First-principles data

Within PET-MAD-S 1.6 (machine-learned potential), RbC$_{8}$ [#191] is found to have an average volume per atom of 13.4 Å³ per atom.
Within GGA-PBE, TaV [#11] is found to have an average volume per atom of 16.0 Å³ per atom.
Within MACE-MPA-0 (machine-learned potential), Al2AsP [P-4m2] is found to have an average volume per atom of 21.9 Å³ per atom.
Within GGA-PBEsol, Li$_{2}$FeCoO$_{4}$ [#12] is found to have an average volume per atom of 7.9 Å³ per atom.